Relaxed structures from a DFT study of an ordered monolayer of the carboxylic acid C5H10O2 (R-COOH → RCOO* + H*, R = butyl, H* on a surface anion) on bare RuO2(110)

They can include metastable forms, forms that only their symmetry keeps from distorting, and reference structures, such as a clean host or a free molecule. Many lattices were held, and may come from another functional. Learned potentials proposed many of the starting structures, and made any amorphous part.

A slab (10 C, 20 H, 28 O and 12 Ru atoms), relaxed in rev-vdW-DF2 with the first 12 atoms held:
70
Lattice="5.1393 -3.4846 0 3.544 5.2269 0 0 0 36" pbc="T T F"
O 2.57 -1.742 1
O 0 0 1
Ru 3.855 -2.614 2.229
O 4.937 -1.017 2.229
Ru 1.285 -0.871 2.229
O 2.367 0.725 2.229
Ru 4.342 0.871 2.229
O 6.316 1.017 2.229
Ru 1.772 2.613 2.229
O 3.747 2.759 2.229
O 2.57 -1.742 3.457
O 0 0 3.457
O 4.337 0.871 4.142
O 1.773 2.609 4.143
O 4.54 -1.603 5.393
Ru 5.625 -0.001 5.368
O 1.97 0.138 5.399
O 6.712 1.6 5.387
Ru 3.055 1.742 5.376
O 4.142 3.342 5.393
Ru 6.114 3.482 5.406
Ru 3.543 5.225 5.407
O 6.893 -0.86 6.614
O 4.358 0.859 6.614
O 6.115 3.466 7.334
O 8.665 1.738 7.363
O 2.344 0.694 8.483
Ru 4.303 0.876 8.542
Ru 1.786 2.586 8.547
O 3.753 2.767 8.503
O 4.942 -0.994 8.629
O 6.279 0.982 8.648
Ru 7.392 2.601 8.602
Ru 4.807 4.352 8.587
O 5.141 -3.475 9.755
O 2.572 -1.741 9.857
O 3.978 1.069 10.599
O 2.072 2.378 10.585
H 6.149 3.229 10.833
H 5.036 -3.364 11.237
C 3.037 1.74 11.155
O 8.575 1.766 12.28
O 6.466 2.636 12.308
C 3.074 1.866 12.659
H 3.703 2.758 12.848
C 7.427 2.073 12.858
H 4.628 0.41 13.025
H 2.051 2.11 12.992
H 2.986 -0.206 13.29
C 3.637 0.676 13.433
H 6.819 0.65 14.268
C 7.328 1.633 14.3
H 4.16 4.264 14.586
H 6.625 2.316 14.802
C 3.746 1.017 14.922
H 4.386 1.911 15.038
H 5.622 -2.761 15.087
C 3.491 4.985 15.087
H 2.749 1.31 15.302
H 5.292 -0.438 15.428
H 3.634 -1 15.734
C 4.295 -0.121 15.777
H 2.648 3.598 16.514
C 3.22 4.545 16.527
H 4.391 0.172 16.835
H 5.138 3.58 16.914
H 7.704 1.804 17.017
H 1.536 0.066 17.392
C 4.493 4.36 17.351
H 4.264 4.063 18.386

A slab (10 C, 20 H, 28 O and 12 Ru atoms), relaxed in rev-vdW-DF2 with the first 12 atoms held:
70
Lattice="0.9744 6.9692 0 -5.1393 3.4846 0 0 0 36" pbc="T T F"
O 0 0 1
O -2.569 1.742 1
Ru -1.285 0.871 2.229
O -0.202 2.467 2.229
Ru -3.854 2.613 2.229
O -2.772 4.21 2.229
Ru -0.797 4.356 2.229
Ru -3.367 6.098 2.229
O -1.393 6.244 2.229
O -3.962 7.986 2.229
O 0 0 3.457
O -2.569 1.742 3.457
O -0.793 4.357 4.143
O -3.368 6.105 4.143
Ru -2.564 1.746 5.403
O -0.595 1.887 5.384
Ru -5.137 3.489 5.402
O -3.166 3.628 5.39
Ru -2.082 5.231 5.37
O -0.994 6.832 5.393
Ru -4.65 6.975 5.377
O -3.563 8.576 5.396
O -0.815 4.37 6.611
O -3.347 6.094 6.621
O -5.13 3.507 7.329
O -2.549 1.753 7.358
O -0.205 2.461 8.5
Ru -0.766 4.356 8.538
O -3.945 8.043 8.471
Ru -1.291 0.875 8.599
Ru -3.82 2.654 8.58
Ru -3.388 6.152 8.56
O -1.401 6.231 8.642
O -2.753 4.274 8.655
O -2.568 1.76 9.742
O -5.113 3.478 9.871
O -0.49 4.187 10.572
O -3.682 6.435 10.623
H -4.753 3.687 10.782
H -2.506 1.887 11.237
C 0.505 3.625 11.159
O -3.896 3.626 12.236
O -2.368 1.94 12.268
H 0.098 5.9 12.633
C -4.601 7.269 12.666
C -3.094 2.895 12.832
H -1.316 4.897 12.881
H -3.539 7.316 12.966
H 0.143 2.839 13.085
C -0.254 5 13.164
C -2.864 2.997 14.323
H -1.777 3.004 14.503
H -3.152 5.117 14.508
H -0.451 7.381 14.51
H -4.62 4.183 14.664
C -0.123 5.238 14.671
H -2.24 9.019 14.772
H -4.194 8.762 14.943
C -3.559 4.195 14.953
H -1.894 6.484 14.982
C -0.803 6.533 15.117
H -0.531 4.383 15.239
H -0.607 6.756 16.179
C -3.444 4.246 16.475
H -3.734 6.4 16.677
H -0.093 1.967 16.799
H -2.379 4.262 16.773
H -3.867 3.318 16.904
C -4.162 5.461 17.065
H -4.088 5.487 18.162

A slab (10 C, 20 H, 28 O and 12 Ru atoms), relaxed in rev-vdW-DF2 with the first 12 atoms held:
70
Lattice="5.1393 -3.4846 0 3.544 5.2269 0 0 0 36" pbc="T T F"
O 2.57 -1.742 1
O 0 0 1
Ru 3.855 -2.614 2.229
O 4.937 -1.017 2.229
Ru 1.285 -0.871 2.229
O 2.367 0.725 2.229
Ru 4.342 0.871 2.229
O 6.316 1.017 2.229
Ru 1.772 2.613 2.229
O 3.747 2.759 2.229
O 2.57 -1.742 3.457
O 0 0 3.457
O 4.339 0.868 4.137
O 1.772 2.615 4.136
Ru 2.572 -1.743 5.417
O 4.543 -1.605 5.4
Ru 5.625 -0.001 5.362
O 1.971 0.141 5.401
O 6.712 1.602 5.396
Ru 3.057 1.744 5.362
O 4.146 3.343 5.396
Ru 3.545 5.225 5.418
O 6.913 -0.865 6.604
O 4.34 0.871 6.608
O 2.574 -1.745 7.363
O 3.537 5.212 7.364
O 4.905 -1.005 8.539
Ru 6.886 -0.869 8.527
O 2.351 0.728 8.531
Ru 4.322 0.884 8.527
O 3.714 2.777 8.549
O 6.302 1.014 8.552
Ru 7.396 2.606 8.597
Ru 4.828 4.35 8.595
O 2.616 -1.702 9.873
O 3.516 5.155 9.867
O 6.645 -0.995 10.484
O 4.297 1.107 10.478
H 3.05 -1.242 10.67
H 3.25 4.563 10.659
C 4.523 0.555 11.641
C 2.126 2.555 11.629
O 4.033 -0.553 11.947
O 2.98 3.434 11.881
H 6.354 1.49 12.031
H 1.943 0.529 12.129
H 4.957 2.474 12.387
H 5.668 -1.998 12.486
C 5.367 1.46 12.523
C 1.626 1.484 12.585
H 7.687 1.028 14.025
C 5.528 1.13 14.007
H 2.97 -0.415 14.143
C 2.046 1.536 14.053
H 5.376 0.053 14.177
H 2.987 2.098 14.159
H 7.038 2.644 14.319
H 1.242 -0.419 14.503
H 6.438 -1.387 14.634
H 4.742 1.637 14.587
C 6.888 1.573 14.556
C 2.18 0.142 14.674
C 7.009 1.355 16.063
C 2.483 0.195 16.17
H 6.899 0.288 16.321
H 3.437 0.714 16.366
H 7.987 1.689 16.444
H 2.558 -0.814 16.604
H 6.228 1.909 16.611
H 1.695 0.739 16.719

A slab (10 C, 20 H, 40 O and 18 Ru atoms), relaxed in rev-vdW-DF2 with the first 18 atoms held:
88
Lattice="-1.5952 8.7116 0 -6.1137 -3.4846 0 0 0 36" pbc="T T F"
O 0 0 1
O -2.569 1.742 1
O -5.139 3.484 1
O -6.316 -1.017 2.229
Ru -4.341 -0.871 2.229
O -2.367 -0.726 2.229
Ru -1.285 0.871 2.229
O -4.937 1.017 2.229
Ru -3.854 2.613 2.229
O -2.772 4.21 2.229
Ru -6.424 4.356 2.229
Ru -0.797 4.356 2.229
O -5.341 5.952 2.229
Ru -3.367 6.098 2.229
O -1.393 6.244 2.229
O 0 0 3.457
O -2.569 1.742 3.457
O -5.139 3.484 3.457
O -4.353 -0.885 4.147
O -0.807 4.342 4.144
O -3.374 6.085 4.147
O -1.981 -0.15 5.373
Ru -5.637 -0.007 5.379
O -4.547 1.587 5.369
Ru -2.578 1.733 5.399
O -0.608 1.874 5.403
O -7.115 3.332 5.375
Ru -5.146 3.469 5.399
O -3.174 3.617 5.398
Ru -2.085 5.215 5.379
O -5.746 5.353 5.407
Ru -4.659 6.959 5.377
Ru -1.605 8.7 5.395
O -4.362 -0.863 6.617
O -6.907 0.873 6.642
O -3.356 6.082 6.614
O -2.598 1.71 7.329
O -5.186 3.397 7.33
O -1.641 8.655 7.332
O -5.39 5.879 8.442
Ru -4.343 -0.94 8.548
O -2.394 -0.749 8.529
Ru -3.441 6.064 8.544
O -6.317 -1.053 8.585
Ru -1.296 0.832 8.587
Ru -3.89 2.554 8.582
O -2.831 4.181 8.56
Ru -6.483 4.291 8.573
Ru -0.84 4.298 8.591
O -4.969 0.944 8.683
O -1.459 6.167 8.674
O -1.617 8.674 9.676
O -5.18 3.459 9.837
O -2.557 1.726 9.924
H -2.098 2.449 10.433
O -4.077 -1.205 10.593
H -5.652 2.897 10.594
O -1.122 3.974 10.633
O -3.778 6.185 10.589
C -4.768 6.784 11.154
O -6.405 2.327 11.665
C -0.946 4.741 11.664
H -5.964 -2.023 11.89
H -2.317 7.853 12.243
H -5.975 4.704 12.258
H -2.415 2.384 12.438
H -3.54 3.745 12.351
C -4.909 6.567 12.64
C -5.84 -2.528 12.863
C -2.711 3.318 12.944
C -6.041 5.566 12.943
C -0.814 -0.095 13.032
H -1.818 0.348 12.962
C -1.539 4.292 12.983
H -3.948 6.195 13.02
H -3.535 -1.179 13.123
H -1.808 5.213 13.528
H -5.931 -1.747 13.642
H -6.813 0.365 13.554
H -4.106 1.068 13.844
H -5.234 2.435 13.852
H -5.876 5.162 13.959
H -2.332 8.108 14.011
C -4.365 2.004 14.37
C -3.188 2.976 14.358
H -2.34 2.55 14.927
H -3.47 3.907 14.885
H -4.663 1.742 15.398

A slab (10 C, 20 H, 40 O and 18 Ru atoms), relaxed in rev-vdW-DF2 with the first 18 atoms held:
88
Lattice="-1.5952 8.7116 0 -6.1137 -3.4846 0 0 0 36" pbc="T T F"
O 0 0 1
O -2.569 1.742 1
O -5.139 3.484 1
O -6.316 -1.017 2.229
Ru -4.341 -0.871 2.229
O -2.367 -0.726 2.229
Ru -1.285 0.871 2.229
O -4.937 1.017 2.229
Ru -3.854 2.613 2.229
O -2.772 4.21 2.229
Ru -6.424 4.356 2.229
Ru -0.797 4.356 2.229
O -5.341 5.952 2.229
Ru -3.367 6.098 2.229
O -1.393 6.244 2.229
O 0 0 3.457
O -2.569 1.742 3.457
O -5.139 3.484 3.457
O -4.331 -0.86 4.145
O -6.906 0.882 4.146
O -3.36 6.109 4.143
Ru -6.107 -3.478 5.402
Ru -3.047 -1.738 5.377
O -1.963 -0.134 5.402
Ru -5.621 0.008 5.374
O -4.534 1.614 5.404
Ru -2.562 1.752 5.396
O -0.59 1.89 5.378
O -7.106 3.35 5.397
Ru -5.134 3.498 5.402
O -3.165 3.635 5.379
Ru -2.081 5.237 5.377
O -5.733 5.38 5.374
O -4.321 -0.879 6.613
O -0.809 4.373 6.61
O -3.372 6.093 6.64
O -6.091 -3.464 7.334
O -2.535 1.791 7.335
O -5.099 3.561 7.334
O -6.297 -1.004 8.513
Ru -4.348 -0.81 8.541
Ru -6.847 0.894 8.539
O -4.898 1.082 8.452
O -2.373 -0.698 8.584
Ru -1.284 0.901 8.587
Ru -3.803 2.668 8.582
Ru -6.393 4.403 8.585
Ru -3.333 6.146 8.59
O -1.342 6.263 8.569
O -2.715 4.278 8.667
O -5.317 6.017 8.673
O -2.552 1.771 9.688
O -5.103 3.505 9.844
O -0.018 0.008 9.922
H -2.075 8.004 10.438
O -4.633 -0.575 10.586
O -6.555 0.711 10.585
H -4.656 4.064 10.619
O -3.068 6.475 10.637
C -5.615 0.035 11.145
O -3.971 4.688 11.707
C -3.301 5.749 11.686
H -3.636 1.8 12.105
H -6.913 3.433 12.331
C -5.692 -0.084 12.648
H -1.979 8.221 12.563
H -6.034 -1.116 12.848
H -3.601 -0.515 12.978
H -6.478 0.599 13.005
C -2.746 6.238 13.01
C -1.62 7.265 12.987
C -3.882 1.625 13.168
C -4.364 0.188 13.356
H -4.703 2.324 13.413
H -2.434 5.333 13.559
H -3.611 6.633 13.577
H -1.827 1.267 13.802
H -5.245 4.766 13.798
H -2.325 2.976 13.873
C -2.668 1.943 14.035
H -4.846 -2.665 14.083
H -4.495 -0.027 14.432
C -7.199 4.029 14.401
C -6.082 5.069 14.444
H -6.831 3.072 14.817
H -2.901 1.826 15.107
H -1.921 7.827 15.055
H -5.701 5.21 15.468

A slab (10 C, 20 H, 40 O and 18 Ru atoms), relaxed in rev-vdW-DF2 with the first 18 atoms held:
88
Lattice="7.7089 -5.2269 0 3.544 5.2269 0 0 0 36" pbc="T T F"
O 5.139 -3.485 1
O 2.57 -1.742 1
O 0 0 1
Ru 6.424 -4.356 2.229
O 7.507 -2.76 2.229
Ru 3.855 -2.614 2.229
O 4.937 -1.017 2.229
Ru 1.285 -0.871 2.229
Ru 6.911 -0.871 2.229
O 8.886 -0.725 2.229
O 2.367 0.725 2.229
Ru 4.342 0.871 2.229
O 6.316 1.017 2.229
Ru 1.772 2.613 2.229
O 3.747 2.759 2.229
O 5.139 -3.485 3.457
O 2.57 -1.742 3.457
O 0 0 3.457
O 9.477 -2.611 4.146
O 6.912 -0.872 4.144
O 4.346 0.869 4.145
Ru 5.137 -3.483 5.407
O 7.107 -3.343 5.401
Ru 2.574 -1.741 5.395
Ru 8.19 -1.738 5.382
O 4.545 -1.599 5.387
O 9.279 -0.139 5.392
Ru 0 -0.001 5.399
Ru 5.634 -0.003 5.38
O 1.974 0.141 5.388
O 6.712 1.599 5.385
Ru 3.058 1.744 5.371
O 4.146 3.343 5.386
O 9.473 -2.598 6.606
O 6.904 -0.873 6.649
O 4.365 0.865 6.612
O 2.578 -1.748 7.317
O 11.236 -0.003 7.343
O 8.674 1.742 7.352
O 2.355 0.695 8.46
Ru 4.305 0.882 8.536
Ru 1.808 2.587 8.53
O 3.771 2.766 8.519
Ru 6.441 -4.359 8.602
O 7.533 -2.73 8.629
O 4.938 -1.005 8.639
Ru 6.915 -0.86 8.612
O 8.889 -0.756 8.611
O 6.281 1.015 8.621
Ru 7.371 2.612 8.586
Ru 4.82 4.357 8.582
O 0.027 0.013 9.691
O 5.156 -3.454 9.807
O 6.09 3.495 9.954
H 5.404 -2.783 10.619
H 3.021 -1.115 10.554
O 7.081 -0.633 10.644
O 3.922 0.977 10.617
O 2.062 2.342 10.568
C 2.981 1.674 11.16
O 5.495 -1.898 11.657
C 6.385 -0.995 11.662
H 3.791 4.035 11.78
H 9.574 0.363 12.076
H 7.603 1.515 12.279
H 7.562 -4.073 12.483
H 5.865 1.632 12.507
H 9.157 -1.976 12.727
C 2.926 1.706 12.675
C 10.412 0.355 12.792
C 3.383 4.216 12.791
C 6.785 1.207 12.944
C 6.688 -0.318 12.98
H 2.232 0.903 12.985
H 3.918 1.442 13.07
C 2.437 3.069 13.176
H 7.649 -0.73 13.337
H 4.247 4.22 13.477
H 4.036 -1.499 13.62
H 5.924 -0.645 13.701
H 10.017 0.615 13.789
H 2.385 -1.583 14.268
H 2.296 3.029 14.27
C 3.416 -1.939 14.415
C 7.021 1.762 14.352
H 8.007 1.413 14.708
H 6.277 1.333 15.049
H 3.764 -1.556 15.387

A slab (10 C, 20 H, 40 O and 18 Ru atoms), relaxed in rev-vdW-DF2 with the first 18 atoms held:
88
Lattice="-1.5952 8.7116 0 -6.1137 -3.4846 0 0 0 36" pbc="T T F"
O 0 0 1
O -2.569 1.742 1
O -5.139 3.484 1
O -6.316 -1.017 2.229
Ru -4.341 -0.871 2.229
O -2.367 -0.726 2.229
Ru -1.285 0.871 2.229
O -4.937 1.017 2.229
Ru -3.854 2.613 2.229
O -2.772 4.21 2.229
Ru -6.424 4.356 2.229
Ru -0.797 4.356 2.229
O -5.341 5.952 2.229
Ru -3.367 6.098 2.229
O -1.393 6.244 2.229
O 0 0 3.457
O -2.569 1.742 3.457
O -5.139 3.484 3.457
O -4.329 -0.855 4.146
O -6.903 0.886 4.148
O -3.356 6.112 4.144
Ru -6.104 -3.474 5.399
Ru -3.045 -1.734 5.377
O -1.961 -0.13 5.406
Ru -5.619 0.011 5.377
O -4.533 1.618 5.408
Ru -2.56 1.756 5.395
O -0.588 1.893 5.374
O -7.103 3.353 5.401
Ru -5.131 3.502 5.399
O -3.162 3.639 5.374
Ru -2.078 5.24 5.38
O -5.73 5.384 5.367
O -4.322 -0.878 6.612
O -0.809 4.374 6.619
O -3.369 6.096 6.64
O -6.082 -3.447 7.33
O -2.523 1.812 7.334
O -5.089 3.577 7.33
O -4.885 1.098 8.439
O -6.284 -0.985 8.532
Ru -4.335 -0.795 8.54
O -2.363 -0.68 8.567
Ru -6.833 0.912 8.551
Ru -1.271 0.919 8.583
Ru -3.793 2.688 8.581
Ru -6.384 4.418 8.582
Ru -3.325 6.161 8.588
O -1.334 6.28 8.569
O -2.702 4.294 8.684
O -5.309 6.031 8.675
O -2.542 1.784 9.677
O -5.097 3.519 9.848
O -0.011 0.023 9.918
H -2.075 8.017 10.425
O -4.558 -0.513 10.577
O -6.461 0.798 10.607
H -4.678 4.101 10.616
O -3.093 6.512 10.627
C -5.435 0.239 11.144
O -4.077 4.791 11.732
C -3.421 5.86 11.699
H -3.922 2.254 12.195
H -3.046 0.724 12.284
H -2.054 8.338 12.437
H -7.066 3.468 12.464
C -5.176 0.527 12.603
C -3.857 1.306 12.757
H -6.026 1.092 13.015
C -2.994 6.468 13.021
C -1.802 7.42 12.998
H -5.105 -0.436 13.139
H -3.888 6.985 13.422
H -2.221 3.299 13.748
H -2.807 5.625 13.708
H -4.918 -2.529 13.824
H -1.352 1.761 13.924
H -5.41 4.803 13.951
C -3.51 1.61 14.213
C -2.183 2.362 14.329
C -7.486 4.329 14.413
C -6.289 5.277 14.414
H -4.32 2.211 14.667
H -3.463 0.667 14.791
H -2.228 8.282 14.934
H -7.24 3.416 14.988
H -1.943 2.612 15.374
H -6.023 5.594 15.434

A slab (36 O and 18 Ru atoms), relaxed in rev-vdW-DF2 with the first 18 atoms held:
54
Lattice="-1.5952 8.7116 0 -6.1137 -3.4846 0 0 0 36" pbc="T T F"
O 0 0 1
O -2.569 1.742 1
O -5.139 3.484 1
O -6.316 -1.017 2.229
Ru -4.341 -0.871 2.229
O -2.367 -0.726 2.229
Ru -1.285 0.871 2.229
O -4.937 1.017 2.229
Ru -3.854 2.613 2.229
O -2.772 4.21 2.229
Ru -6.424 4.356 2.229
Ru -0.797 4.356 2.229
O -5.341 5.952 2.229
Ru -3.367 6.098 2.229
O -1.393 6.244 2.229
O 0 0 3.457
O -2.569 1.742 3.457
O -5.139 3.484 3.457
O -4.341 -0.871 4.125
O -0.798 4.355 4.125
O -3.367 6.098 4.125
Ru -3.056 -1.742 5.345
Ru -5.626 0 5.345
Ru -2.083 5.226 5.345
O -1.968 -0.139 5.398
O -4.539 1.603 5.397
Ru -2.569 1.742 5.424
O -0.599 1.88 5.398
O -7.109 3.345 5.397
Ru -5.14 3.485 5.426
O -3.17 3.623 5.399
Ru -7.708 5.226 5.426
O -5.739 5.366 5.398
O -4.342 -0.872 6.577
O -6.91 0.872 6.577
O -3.367 6.098 6.578
O -2.568 1.741 7.362
O -5.145 3.488 7.364
O -7.704 5.223 7.364
Ru -4.342 -0.873 8.459
Ru -0.797 4.355 8.459
Ru -3.367 6.097 8.461
O -6.303 -0.996 8.608
O -2.383 -0.748 8.607
O -4.95 0.994 8.607
O -2.756 4.23 8.605
O -5.325 5.974 8.612
O -1.409 6.22 8.614
Ru -1.292 0.874 8.679
Ru -3.849 2.609 8.678
Ru -6.422 4.354 8.682
O -0.002 0.001 9.771
O -2.57 1.741 9.798
O -5.135 3.483 9.777

A slab (5 C, 10 H, 26 O and 12 Ru atoms), relaxed in rev-vdW-DF2 with the first 12 atoms held:
53
Lattice="5.1393 -3.4846 0 3.544 5.2269 0 0 0 36" pbc="T T F"
O 2.57 -1.742 1
O 0 0 1
Ru 3.855 -2.614 2.229
O 4.937 -1.017 2.229
Ru 1.285 -0.871 2.229
O 2.367 0.725 2.229
Ru 4.342 0.871 2.229
O 6.316 1.017 2.229
Ru 1.772 2.613 2.229
O 3.747 2.759 2.229
O 2.57 -1.742 3.457
O 0 0 3.457
O 4.346 0.886 4.143
O 1.783 2.621 4.144
Ru 5.146 -3.473 5.401
Ru 2.579 -1.735 5.398
O 4.546 -1.59 5.371
Ru 5.633 0.007 5.368
O 1.979 0.148 5.385
O 6.718 1.609 5.395
Ru 3.062 1.751 5.378
O 4.15 3.354 5.408
O 6.893 -0.857 6.617
O 4.36 0.855 6.615
O 2.608 -1.717 7.33
O 5.152 -3.42 7.352
O 2.389 0.735 8.541
Ru 4.338 0.924 8.541
O 3.776 2.806 8.452
Ru 3.874 -2.576 8.624
Ru 1.296 -0.837 8.581
O 6.31 1.026 8.628
Ru 1.811 2.626 8.556
O 4.965 -0.943 8.683
O 0.025 0.021 9.683
O 2.561 -1.725 9.981
H 5.647 2.802 10.5
O 4.141 1.334 10.614
O 2.132 2.473 10.598
C 3.176 1.992 11.167
H 7.167 1.117 11.747
H 5.244 -2.221 12.056
H 4.492 4.083 12.17
C 3.326 2.294 12.639
C 7.65 1.271 12.726
H 3.686 -1.809 12.796
C 4.545 -2.497 12.863
C 3.686 3.784 12.867
H 4.111 1.638 13.044
H 2.373 2.064 13.144
H 6.89 1.024 13.492
H 5.042 -2.318 13.832
H 4.112 3.872 13.883

A slab (5 C, 10 H, 26 O and 12 Ru atoms), relaxed in rev-vdW-DF2 with the first 12 atoms held:
53
Lattice="0.9744 6.9692 0 -5.1393 3.4846 0 0 0 36" pbc="T T F"
O 0 0 1
O -2.569 1.742 1
Ru -1.285 0.871 2.229
O -0.202 2.467 2.229
Ru -3.854 2.613 2.229
O -2.772 4.21 2.229
Ru -0.797 4.356 2.229
Ru -3.367 6.098 2.229
O -1.393 6.244 2.229
O -3.962 7.986 2.229
O 0 0 3.457
O -2.569 1.742 3.457
O -0.796 4.349 4.142
O -3.374 6.095 4.142
O -0.6 1.879 5.393
Ru 0.486 3.482 5.376
O -3.17 3.62 5.395
Ru -2.084 5.222 5.367
O -0.997 6.823 5.384
Ru 0.973 6.966 5.397
O -3.57 8.569 5.385
Ru -1.597 8.706 5.402
O -0.82 4.363 6.616
O -3.342 6.095 6.612
O 0.971 6.959 7.328
O -1.608 8.689 7.352
O -0.213 2.443 8.468
Ru -3.395 6.115 8.542
O -3.963 8.002 8.511
Ru -3.84 2.626 8.601
O -2.764 4.241 8.644
Ru -0.779 4.33 8.55
Ru -0.325 7.819 8.6
O -1.408 6.2 8.669
O -1.595 8.708 9.685
O -5.124 3.5 9.979
H -4.671 4.189 10.516
O -0.449 4.165 10.608
O -3.765 6.234 10.6
C -4.604 7.045 11.161
H -1.742 6.73 11.739
H -1.428 1.87 12.149
H -2.973 8.92 12.098
C -4.362 7.326 12.624
C -1.777 7.225 12.721
H -0.579 0.455 12.835
C -3.034 8.091 12.828
C -1.482 1.082 12.919
H -0.075 4.423 13.002
H -4.32 6.367 13.167
H -1.831 6.418 13.477
H -3.071 8.557 13.829
H -1.466 1.573 13.907

A slab (5 C, 10 H, 26 O and 12 Ru atoms), relaxed in rev-vdW-DF2 with the first 12 atoms held:
53
Lattice="5.1393 -3.4846 0 3.544 5.2269 0 0 0 36" pbc="T T F"
O 2.57 -1.742 1
O 0 0 1
Ru 3.855 -2.614 2.229
O 4.937 -1.017 2.229
Ru 1.285 -0.871 2.229
O 2.367 0.725 2.229
Ru 4.342 0.871 2.229
O 6.316 1.017 2.229
Ru 1.772 2.613 2.229
O 3.747 2.759 2.229
O 2.57 -1.742 3.457
O 0 0 3.457
O 6.903 -0.875 4.143
O 4.34 0.861 4.142
O 4.537 -1.608 5.404
Ru 5.625 -0.005 5.376
O 1.968 0.136 5.392
O 6.708 1.598 5.39
Ru 3.052 1.738 5.366
O 4.14 3.335 5.376
Ru 6.109 3.48 5.4
Ru 3.541 5.218 5.401
O 4.325 0.888 6.608
O 1.792 2.601 6.618
O 6.087 3.474 7.333
O 3.545 5.176 7.353
O 4.917 -1.047 8.458
Ru 4.352 0.835 8.529
O 6.303 1.025 8.528
Ru 6.879 -0.867 8.561
O 2.381 0.734 8.634
Ru 7.403 2.593 8.582
Ru 4.822 4.337 8.627
O 3.727 2.703 8.674
O 8.671 1.737 9.69
O 2.601 -1.741 9.978
H 3.074 -1.044 10.488
O 6.583 -0.635 10.614
O 4.57 0.497 10.593
C 5.619 0.004 11.167
H 4.293 2.551 11.794
H 6.728 2.139 12.339
H 2.157 -0.714 12.576
C 5.718 0.239 12.655
C 4.665 2.605 12.828
H 6.559 -0.358 13.037
C 5.919 1.739 12.979
H 4.787 -0.118 13.13
H 4.007 4.674 13.065
C 4.914 4.065 13.207
H 3.865 2.185 13.469
H 6.283 1.803 14.02
H 1.689 -1.062 14.258
